crystal & symmetry & system & theory & remark & result & expt. \\
\hline
monoclinic CrAgSrTe3 & P2_1/m, no. 11 & (010) surface, 8.4 Å film & r2SCAN & - & ionization potential 4.7 eV & - \\
tetragonal In3Y6O2 & I4/mmm, no. 139 & (101) surface, 13.7 Å film & MS1 & doubtful: it includes the strain energy of another functional's geometry & surface energy 1.0 J/m² & - \\
rhombohedral FeCr3 & R-3m, no. 166 & (0001) surface, 4.8 Å film & PBEsol & - & net moment 0.2 μB per atom & - \\
rhombohedral BiSc2Se & R-3m, no. 166 & - & PBEsol & without LO-TO splitting & top optical phonon 238 cm⁻¹ & - \\
CdZn4SeTe4 & R3m & - & PBEsol & - & energy of formation -0.4 eV per atom & - \\
Ti6PdIn & Pm-3 & - & r2SCAN-L & - & density of states within about 0.4 eV of the Fermi level 1.296 states/eV per atom & - \\
orthorhombic Ga2BaO4 & Ama2, no. 40 & Ga-site Ge (Ge_Ga), 1 in 12 & optB88-vdW & - & calculated widest gap near the Fermi level 2.909 eV; calculated gap between filled and empty levels 0.000 eV & - \\
NaLa2C3O9F & P-6m2 & Ge substituting for C (site 1 of 2), 1 in 9 & HSE06 & - & lattice constant a 5.184 Å; lattice constant c 8.657 Å; mean distance from the doped site to its 3 nearest neighbours 1.676 Å; change in volume per atom 3.109 % & - \\
orthorhombic BiMg2PO6 & Cmcm, no. 63 & O-site Se (Se_O) (4-fold site), 1 in 24 & r2SCAN+rVV10 & - & calculated widest gap near the Fermi level 3.086 eV; calculated gap between filled and empty levels 3.086 eV & - \\
tetragonal Cr8V & I4/mmm, no. 139 & - & rMS-RPBEl & - & density of states within about 0.2 eV of the Fermi level 0.549 states/eV per atom & - \\
Li2TlAlSe4 & I-4 & neutral Li vacancy (site 1 of 2), 32-atom cell & SOGGA & - & net spin moment of the cell 0.993 μB; largest spin moment on one atom 0.112 μB & - \\
tetragonal AlGa4Mn & I4/mcm, no. 140 & neutral Al-on-Mn antisite (Al_Mn), 24-atom cell & PBEsol+DMFT & - & largest lasting moment of a d shell in the paramagnet 1.515 μB; largest instantaneous moment of a d shell 2.331 μB & - \\
tetragonal Al6AuLa & P4/mmm, no. 123 & - & LDA & - & density of states within about 0.4 eV of the Fermi level 0.330 states/eV per atom & - \\
rhombohedral BiGaTe2 & R-3m, no. 166 & (10-10) surface, 7.6 Å film & LDA & doubtful: it includes the strain energy of another functional's geometry & surface energy 0.5 J/m² & - \\
Cd4Zn2Se5Te & P3m1 & - & HSE06 & - & lattice constant a 4.278 Å; lattice constant c 21.22 Å & - \\
YbPtSb & F-43m & neutral Pt vacancy, 24-atom cell, from the pure elements & PBEsol & - & defect formation energy 1.1 eV & - \\
triclinic RuLaBa2O6 & P-1, no. 2 & Ba-site Lu (Lu_Ba), 12.5% Lu & WC & not the ground state & net spin moment of the cell 11 μB; largest spin moment on one atom 1.823 μB & - \\
3R-GaAgO2 & - & Ag-site Bi (Bi_Ag), 1 in 13 & LDA & - & net spin moment of the cell 1.923 μB; largest spin moment on one atom 0.797 μB & - \\
orthorhombic Mo3Nb2Ti & Amm2, no. 38 & (010) surface, 11.4 Å film & HSE06 & - & work function 4.7 eV & - \\
tetragonal GaInCu2S4 & I-42m, no. 121 & - & r2SCAN & - & lattice constant a 5.427 Å; lattice constant c 10.77 Å & - \\
Co7Nb2 & - & (001) slab, about 12 Å thick, with Cu for the outermost Co & r2SCAN & doubtful & net moment 0.8 μB per atom & - \\
orthorhombic SnSr4SiO8 & F222, no. 22 & - & MACE-MPA-0 (machine-learned potential) & - & bulk modulus 79 GPa & - \\
inverse Heusler CoFe2Si & F-43m, no. 216 & - & PBEsol & - & volume 11 Å³ per atom & - \\
orthorhombic La3GeS2 & Immm, no. 71 & (001) surface, 12.5 Å film & r2SCAN & - & mean distance to the nearest neighbour 2.943 Å; distance between the film's outermost nuclei 10.44 Å; shortest distance between two atoms 2.900 Å & - \\
orthorhombic OsOCl2 & Immm, no. 71 & O-site N (N_O), 1 in 9 & rVV10 & - & density of states within about 0.4 eV of the Fermi level 0.238 states/eV per atom & - \\
tetragonal Pd5La2Ge2 & P4/mmm, no. 123 & neutral Pd vacancy (V_Pd) (12-fold site), 36-atom cell & TASK & - & density of states within about 0.4 eV of the Fermi level 0.407 states/eV per atom & - \\
orthorhombic HfSr2Te4 & Pbam, no. 55 & (100) surface, 8.2 Å film & HSE06 & - & ionization potential 4.9 eV & - \\
trigonal AgCoRu2 & P3m1, no. 156 & - & PBEsol & - & net moment 0.4 μB per atom & - \\
GaAl5P3Sb3 & Pmm2 & - & r2SCAN & - & lattice constant a 4.110 Å; lattice constant b 12.42 Å; lattice constant c 5.766 Å & - \\
tetragonal Ti3ZrGe2 & I4mm, no. 107 & (100) surface, 5.6 Å film & HSE06 & - & density of states within about 0.2 eV of the Fermi level 0.768 states/eV per atom & - \\
wurtzite MgSe & P6_3mc, no. 186 & - & DD-r2SCANH & - & calculated widest gap near the Fermi level 4.657 eV; calculated gap between filled and empty levels 4.657 eV & MgSe (zincblende, F-43m): band gap = 4.0 eV \\
Rb2VF2Br4 & I4/mmm & (101) surface, 11.6 Å film & LDA+U & - & ionization potential 6.4 eV & - \\